Calculations on a Ga atom (bonded to 4 O at 1.79 to 1.97 Å) in a-InGaZnO4 (cooling rate 270 K/ps) (no defects, quench #7) with LAK on r2SCAN geometries (remark: such values missed their lab check; a learned potential made the glass; the sign means little, as η is near 1) yield a ⁷¹Ga C_Q of -29.6 MHz.